First-principles data

freestanding (112)-oriented tetragonal HfO2 (P42/nmc) thin film with a thickness of 8 cation layers, indexing cell: 3.6 × 3.6 × 5.2 Å, adsorbates: none
functional: HSE06 on r²SCAN+rVV10 geometries
remark: not checked against measurements
ΔE_bulk of the parent phase relative to the m-phase (P21/c): 154.7 meV per cation

a free-standing (101) film of 3 cation layers cut from non-polar orthorhombic (Pbcn) ZrO2, indexed on a 5.0 × 5.6 × 5.2 Å cell, bare
functional: HSE06 on r²SCAN+rVV10 geometries
remark: not checked against measurements
ΔE_bulk of the parent phase relative to the m-phase (P21/c): 112.1 meV per cation

unsupported 3-cation-layer (111) slab cleaved from ferroelectric o-Hf0.5Zr0.5O2 (Pca21), polar axis along c, alternating Hf and Zr planes, clean surfaces
functional: one-shot HSE06 on r²SCAN+rVV10 orbitals and geometries
remark: not checked against measurements
ΔE_bulk of the parent phase relative to the m-phase (P21/c): 66.1 meV per cation